porous methylated silica glass (SiCOH) containing two CH3 groups per three Si (modeled by Si27C18O45H54), reaction Si-CH3 + HCl → Si-Cl + CH4 of one molecule with one Si-CH3 bond, a single typical 1.84 Å bond between the attacked Si (bound to 3 O, 1 C) and the leaving C (bound to 3 H, 1 Si, angles to the bond 111°, 111°, 112°) | r2SCAN+rVV10 (remark: this method missed its lab check on reaction energies; the glass is a bond-switching model) | ΔG_rxn (25 °C, gas-phase byproduct, each gas at 1 bar): -1.01 eV | ΔG_rxn (400 °C, gas-phase byproduct, each gas at 1 bar): -0.97 eV | ΔG_rxn (900 °C, gas-phase byproduct, each gas at 1 bar): -0.87 eV
N on O's site in amorphous In-Ga-Zn oxide (In:Ga:Zn = 3:2:1), at an O site originally bonded to Ga at 1.97 Å, In at 2.12 Å, In at 2.19 Å, In at 2.22 Å | DD-PBE0 (remark: a learned potential made the glass; not checked against measurements, and a related check on crystals missed; one site in one model) | O-vacancy filling reaction energy vs. ½N2 (q_empty = 0, q_filled = -1, EF at CBM, favorable below zero): 0.01 eV | O-vacancy filling reaction energy vs. ½N2 (q_empty = +2, q_filled = -1, EF at CBM, favorable below zero): -0.53 eV
Br-atom loss on electron ionization of gaseous SiBr2 (products: SiBr⁺ + Br + 2 e⁻) | ωB97M-V//ωB97X-D3(BJ) (remark: not checked against measurements) | 0 K thermochemical limit for the reaction: 10.80 eV
CH3N(CH3)CH2CN(CH2)CH3 adsorbed on Si-terminated NiSi2(111) | optB88-vdW//rev-vdW-DF2 (remark: the same calculation in rev-vdW-DF2 missed its lab check) | E_f [CH4(g)/NH3(g)/H2(g) reference]: 5.26 eV
pair of neutral Cl and Mo atoms in vacuum, most stable electronic state found within the spin-unrestricted approach | scalar-relativistic LDA (remark: unlike r2SCAN's) | net number of unpaired spins at a separation of 0.4 Å: 1 | net number of unpaired spins at a separation of 0.45 Å: 1 | net number of unpaired spins at a separation of 0.5 Å: 1 | net number of unpaired spins at a separation of 0.9 Å: 1 | net number of unpaired spins at a separation of 1.4 Å: 1 | net number of unpaired spins at a separation of 1.5 Å: 3
HfBr4 on an amorphous HfO2 film surface with [OH] = 6.7 nm⁻², 0.84 intact molecules per nm² | ωB97M-V//r2SCAN+rVV10 (remark: not checked against measurements; one small patch, and a learned potential made the glass) | energy of adsorption, negative when adsorption is favorable: -3.07 eV
tetragonal BaTiO3 [#99], Ti-site Rh | DD-RSH-CAM (remark: the perfect host is probably unstable at 0 K) | PL FWHM (300 K, hole capture, initial charge -2): 0.76 eV
gaseous RhOCl2⁻, anion of: dichlorooxorhodium | ωB97M-V//ωB97X-D3(BJ) | ground state multiplicity M: 3
the reaction HCO* → CO* + H* on Si/Ti-terminated C54-TiSi2(131) (axes a < b < c) | harmonic transition-state theory on rev-vdW-DF2 (remark: this method missed its lab check on barriers) | log10(kf/s⁻¹) at 200 °C: 7.7 | log10(kf/s⁻¹) at 300 °C: 8.7 | log10(kf/s⁻¹) at 400 °C: 9.4 | 300 °C reverse rate constant per site at unit coverages, log10(k/s⁻¹): 9.8
the gas-phase dissociative ionization e⁻ + SbMe → Sb + CH3⁺ + 2 e⁻ | r2SCAN-D4//ωB97X-D3(BJ) (remark: not checked against measurements) | 0 K thermochemical limit for the reaction: 12.14 eV
gaseous InClI, name: chloroiodoindium | CCSD(T)//ωB97X-D3(BJ) (remark: not checked against measurements; probably a little low, as the bonds to iodine come out too short) | vertical electron affinity (VEA): 2.70 eV | vertical detachment energy of the anion: 3.62 eV
zinc-blende SiC, C-site F, 3C polytype, charge +2, spin 1/2, about C3v symmetry, nucleus: C with 4 Si at 1.87 to 1.89 Å, 4.53 Å from the atom with the most spin, mean of 3 alike | PBEsol on HSE06 geometries (remark: probably depends on the cell's size) | isotropic HFCC for ¹³C: 16.5 MHz | dipolar ¹³C hyperfine coupling constant T (A∥ = a_iso + 2T): 0.25 MHz | Voronoi atomic spin population ρ: 0.005 electrons
zinc-blende Si0.5Ge0.5, complex formed by H in an interstitial position and a vacant Si site, an ordered alloy, charge 0, spin 1/2, about Cs symmetry, nucleus: Si with 4 Ge at 2.40 to 2.41 Å, 2.4 Å from the atom with the most spin, mean of 2 alike | HSE06 (remark: the isotropic part lacks core polarization) | ²⁹Si principal hyperfine coupling constant (smallest in magnitude): -1.74 MHz | ²⁹Si A-tensor principal component of second-largest magnitude: -4.00 MHz | largest-magnitude principal value of the ²⁹Si hyperfine tensor: -15.0 MHz
PF3⁻ formation from Mo(CO)4(PF3) by gas-phase DEA with loss of neutral Mo(CO)4 | B2GP-PLYP-D3(BJ)//ωB97X-D3(BJ) (remark: not checked against measurements) | 0 K thermochemical limit for the reaction: 1.99 eV
an interstitial O2 molecule in amorphous In2O3, at a site beside a void where it rests at charge 0 as a triplet O2 molecule, with O bonded to In at 2.50 Å, and O bonded to no metal | HISS (remark: a learned potential made the glass; not checked against measurements, and a related check on crystals missed; one site in one model; includes a lasting rearrangement of the glass) | effective correlation energy U: 0.84 eV
gas-phase reaction Ru(tmm)(CO)2 + Si(OH)(NH2)3 → RuH(OSi(NH2)3)(tmm)(CO)2, second reactant: a molecular model of a silanol on nitride; surface modeled: silicon nitride; tmm: trimethylenemethane | ωB97X-D3(BJ) | entropy change from separated reactants to the transition state on the singlet potential energy surface at 298 K and 1 bar: -189.8 J/(mol K) | ZPE contribution to ΔH‡ relative to the separated reactants on the singlet surface: -8.1 kJ/mol
gas-phase dissociative ionization e⁻ + InMeF(dmp) → InMeF + dmp⁺ (rearranged) + 2 e⁻, dmp: 3-dimethylaminopropyl | B2GP-PLYP-D3(BJ)//ωB97X-D3(BJ) (remark: not checked against measurements) | 0 K thermochemical limit for the reaction: 8.28 eV
amorphous multicomponent oxide with In, Ga and Zn cations in a mole ratio of 1:2:1, Ga atom (bonded to 5 O at 1.82 to 2.10 Å), quenched structure 1, no defects | r2SCAN (remark: such values missed their lab check; a learned potential made the glass) | ⁷¹Ga quadrupole coupling C_Q (eQV_zz/h): -19.0 MHz | asymmetry ηQ of the quadrupole coupling tensor: 0.42
the reaction cyclo[CH(Si)CHCHCHCH]* → (Cp)* + Si* on Si-terminated tetragonal MoSi2(112) | rev-vdW-DF2 | transition-state Si–C bond length for the bond being broken: 2.36 Å | ν‡ (magnitude of the imaginary frequency, fixed slab): 84 cm-1 | Bader charge on the adsorbate in the transition state (net): -0.51 e | ZPE correction to the forward barrier: -0.04 eV
amorphous multicomponent oxide with In, Ga and Zn cations in a mole ratio of 3:1:2, O atom (bonded to 2 In and 1 Ga; 2.95 Å from the defect) at interstitial H (charge -1; as H on metal; nearest metals In at 1.7 Å, Ga at 2.9 Å, In at 3.0 Å, In at 3.4 Å and In at 3.4 Å) | LAK on r2SCAN geometries (remark: such values missed their lab check; a learned potential made the glass; usually not the lowest form at this charge) | ¹⁷O quadrupolar coupling constant C_Q: 5.01 MHz
C at the (10-13)[1-210] symmetric tilt grain boundary in hcp Ru, interstitial, 2.25 solute atoms per nm² | r2SCAN + Landauer transport (remark: this method missed its lab check on pure metals' clean boundaries; may not be converged) | excess specific resistance relative to the clean boundary: 0.025 fΩ m² | area-specific resistance: 0.343 fΩ m² | average probability of electron reflection: 37.6 % | Landauer conductance per unit cross-sectional area: 1.096 ×10¹⁵ S/m²
Cl-atom loss on electron ionization of gaseous SnCl2(NH3) (products: SnCl(NH3)⁺ + Cl + 2 e⁻) | r2SCAN-D4//ωB97X-D3(BJ) (remark: not checked against measurements) | 0 K thermochemical limit for the reaction: 10.40 eV
initially bare α-quartz SiO2(0001), closed by siloxane bridges, after adsorbing 0.7 HCl per nm², 1.44 nm² cell | r2SCAN+rVV10 (remark: a rebuilt layer, which a real surface needn't reach) | mean Bader charge of added H bonded to 1 O: 0.64 e | average H–O distance for added H with 1 bonded O neighbours: 0.972 Å
Mo(NH3)F6 on Mo/N-terminated β-Mo2N(001) | rev-vdW-DF2 | shortest F–Mo bond length between adsorbate and surface: 2.08 Å | maximum Mo-F bond length within the adsorbate: 2.14 Å | d_Mo–N of the adsorbed species: 2.21 Å
AlAs, Al-site Zr, defects of charge +1 at 1×10²⁰ cm⁻³, 300 K, single-mode relaxation time approximation, no scattering by free electrons or holes | HSE06 (partly with r2SCAN force constants) + T-matrix and Boltzmann transport (remark: the same calculation in r2SCAN missed its lab check on dopants that give free carriers; the defect's scattering is probably a little low) | 50% accumulation frequency of the lattice thermal conductivity: 1.8 THz | MFP below which phonons contribute 50% of the lattice thermal conductivity: 130 nm
clean Mo(110) surface, N atom (in C2H6N; bonded to 2 C, and to 2 Mo of the surface) of the adsorbed product of the step Ti(NMe2)4 → Ti(NMe2)3* + NMe2*, θ = 0.89 nm⁻² | RPBE ΔSCF on r2SCAN+rVV10 geometries (remark: not checked against measurements; the product may have lower forms) | ΔBE(N 1s) relative to N bound to 2 C and Ti in TDMAT vapor, with the surface's pre-adsorption work function φ added: 0.21 eV
gallium zinc oxide (amorphous, 1 Ga per 5 Zn), Zn atom (bonded to 4 O; 2.42 Å from the defect) at interstitial H (charge +1; as a hydroxyl; nearest metals Zn at 2.3 Å, Zn at 2.4 Å, Zn at 2.5 Å, Zn at 2.7 Å and Zn at 2.7 Å) | LAK on r2SCAN geometries (remark: such values missed their lab check; a learned potential made the glass; includes a lasting rearrangement of the glass; the sign means little, as η is near 1) | ⁶⁷Zn C_Q: 39.0 MHz
the intermediate in the aqueous cleavage of the In-As bond of In(OH)2(H2O)-AsH2 (a cluster model of InAs) by water, 3 further explicit waters, in pure water, hydrolysis; at this point: with the bond whole and no new group other than water on the metal | ωB97M-V/SMD//B3LYP-D4 | Wiberg bond order (WBO) of the indium–arsenic bond to the leaving group: 0.48 | charge of the central In in Knizia's intrinsic atomic orbital scheme: 1.47 e | charge of the departing As atom in the intrinsic atomic orbital basis: 0.29 e
SiH4 on an amorphous InGaZnO4 film surface with [OH] = 6.9 nm⁻², 0.86 intact molecules per nm² | ωB97M-V//r2SCAN+rVV10 (remark: not checked against measurements; one small patch, and a learned potential made the glass; the surface is metastable, as it has a lower form) | energy of adsorption, negative when adsorption is favorable: -0.40 eV
bare Pt(111) surface relative to amorphous HfO2 with 6.7 OH nm⁻², initial uptake of MoO2Cl2 with no inhibitor, under 10 Pa of precursor | transition-state theory on rev-vdW-DF2//r2SCAN+rVV10 (no better than guessing on published processes) (remark: this method missed its lab check on sticking probabilities; first steps on ideal surfaces, not a film's selectivity; one patch of a glass that a learned potential made; the limits are for a further step that takes 1 s or no time; this approach missed its lab check on selectivity; uptake on Pt(111) is rough) | lower bound on the orders of magnitude by which uptake is faster on Pt(111) than on HfO2 at 250 °C: -5.3 | lower bound on the orders of magnitude by which uptake is faster on Pt(111) than on HfO2 at 400 °C: -7.9 | lower bound on the orders of magnitude by which uptake is faster on Pt(111) than on HfO2 at 550 °C: -9.1 | upper limit of the common logarithm of the uptake rate on Pt(111) divided by that on HfO2, 250 °C: 0.0 | upper limit of the common logarithm of the uptake rate on Pt(111) divided by that on HfO2, 400 °C: 0.1 | upper limit of the common logarithm of the uptake rate on Pt(111) divided by that on HfO2, 550 °C: 0.4
hydroxylated monoclinic ZrO2(001) (7.5 bridging OH per nm²) with adsorbed H2O, 0.93 intact molecules per nm² | r2SCAN+rVV10 | deformation energy of the substrate: 0.34 eV | energy cost of distorting the adsorbate from its free geometry to its adsorbed geometry: 0.02 eV | E_int between the deformed adsorbate and surface: -1.30 eV | dispersion component of the adsorption energy from the nonlocal correlation functional: -0.15 eV | zero-point energy change upon adsorption (ΔZPE): 0.12 eV | maximum harmonic frequency of the adsorbate: 3653 cm-1
freestanding rutile-type SnO2 (P42/mnm) nanosheet with (100) faces and a thickness of 4 cation layers, clean slab | one-shot HSE06 on r2SCAN+rVV10 orbitals and geometries (remark: not checked against measurements) | γ_surf (mean of both faces): 1.34 J m⁻² | energy relative to bulk rutile (P42/mnm): 637.1 meV per cation